* α-cristobalite SiO2(101) with 4.9 OCH3 per nm², recoil ejection of O(CH3) from the surface, single trajectory, recoil energy 7.224 eV, whole O(CH3) group kicked along the outward surface normal, 1 O–Si bond to the surface, group's O atom 1.83 Å below the topmost atom, 1.63 nm² cell, 0 K: r2SCAN molecular dynamics Δz of O(CH3) at 177.69 fs 3.51 Å